First-principles data

CoAs₂O₆ (P3̄1m, #162); r²SCAN+U (remark: without scattering by spins); lattice thermal conductivity along a at 300 K by the Boltzmann equation in r2SCAN+U: 23.83 W/(m K); lattice thermal conductivity along b at 300 K by the Boltzmann equation in r2SCAN+U: 23.83 W/(m K); lattice thermal conductivity along c at 300 K by the Boltzmann equation in r2SCAN+U: 12.42 W/(m K); lattice thermal conductivity in its best direction at 300 K by the Boltzmann equation in r2SCAN+U: 23.83 W/(m K); mean lattice thermal conductivity with one isotope of each element at 300 K by the Boltzmann equation in r2SCAN+U: 20.05 W/(m K)
PbSiTe₂ (Pm, #6); r²SCAN+rVV10; volume: 31.5 Å³/atom
ZnAg₂GeTe₄ (I4̄, #82); HSE06; calculated least direct gap: 0.90 eV; calculated band gap with spin-orbit coupling: 0.68 eV
Sn₉TiO₂₀ (C2/m, #12); Boltzmann equation in r²SCAN; ratio of the best direction's lattice thermal conductivity to the worst's at 300 K by the Boltzmann equation in r2SCAN: 1.40; lattice thermal conductivity in its worst direction at 300 K by the Boltzmann equation in r2SCAN: 20.03 W/(m K); mean width of the phonons, as a share of their frequency, at 300 K by the Boltzmann equation in r2SCAN: 1.00 %; mean lattice thermal conductivity at 300 K by the Boltzmann equation in r2SCAN: 23.84 W/(m K)
wolframite-type magnesium wolframate; time-dependent r²SCAN; main peak of electron energy loss by TDDFT: 25.9 eV
ordered Sr₀.₅Ca₀.₅O₂ (C2, #5); r²SCAN; density: 3.83 g/cm³; energy above competing phases: 18 meV/atom; cohesive energy: 4.64 eV/atom
magnesium aluminium oxide spinel (Fd3̄m, #227); r²SCAN+rVV10; density: 3.59 g/cm³; energy above competing phases: -33 meV/atom; cohesive energy: 6.26 eV/atom; vs measured: density 3.55 g/cm³ (spinel, given as specific gravity), cohesive energy 6.101 eV per atom
K4MnBr6 (R-3c), (02-21) surface; r²SCAN; surface energy: 0.20 J/m2
ordered Hf₀.₇₅Zr₀.₂₅C (Pm3̄m, #221); Meep, on r²SCAN; wire-grid extinction ratio at 248 nm: 40.5 dB; wire-grid transmittance at 248 nm: 43 %
Au₇Pd₂ (C2/m, #12); r²SCAN; net magnetic moment: 0.00 μB/atom
beta-ZnP2 (P21/c); r²SCAN; formation energy: -0.33 eV/atom; vs measured: ZnP2 (tetragonal, P41212): formation enthalpy -101.7 kJ/mol (298 K)
TiTcSn4 (I422); r²SCAN; bulk modulus: 109 GPa